compound, case, theory, remark, result
"clean, 2×1-reconstructed (001) face of silicon", "band of the Ge-H stretch of GeH bonded to three Si (one mode per cell) at the reacting site after the step SiH2Cl2(g) → SiHCl2* + H* (at neighbouring atoms of two dimers in one row (bare Ge and bare Ge)), 2.4 nm² supercell", rev-vdW-DF2, the product may have lower forms, ω_harm 1977 cm-1
TaBr₅* + AlI₂* -> TaBr₄* + AlBrI₂* on Al-terminated Al₃Ta (110), -, r2SCAN+rVV10//rev-vdW-DF2, "the same calculation in rev-vdW-DF2 missed its lab check; close to its periodic image, so may depend on the cell's size", activation barrier from reactants adsorbed at infinite separation 0.16 eV
Ge-Ge bond-breaking attack of HF₂⁻(aq) on the GeHF₂-GeH₃ cluster model of germanium, "3 extra explicit H2O, [etchant] = 1 M, associative pathway", ωB97M-V/SMD//B3LYP-D4, "this method missed its lab check; B3LYP-D4 and ωB97M-V disagree, so the saddle may be misplaced; ωB97M-V's barriers for Ge and SiGe are far above those from measured etch rates", largest free energy barrier at 25 °C measured from the reactants or any preceding minimum 133.7 kJ mol⁻¹; base-10 logarithm of the per-bond Eyring rate in s⁻¹ at 25 °C and an etchant concentration of 1 mol L⁻¹ -10.6; log10 of the dilute-limit bimolecular TST rate constant per bond in M⁻¹ s⁻¹ at 25 °C -10.6
amorphous In-Ga-Zn oxide (In:Ga:Zn = 1:1:2), "In atom (with a share of the trapped electrons; neighbours O at 2.14, 2.27, 2.31 and 2.50 Å; nearest metal In at 2.93 Å; 2.01 Å from the defect) at an O vacancy (charge 0; the missing O was bonded to 2 In and 1 Ga; nearest metals In at 2.0 Å, In at 2.4 Å, Ga at 2.6 Å, Zn at 3.1 Å and In at 3.8 Å)", LAK ΔSCF on r2SCAN geometries, not checked against measurements; a learned potential made the glass, In 3d binding energy relative to the average for indium in the defect-free film -0.39 eV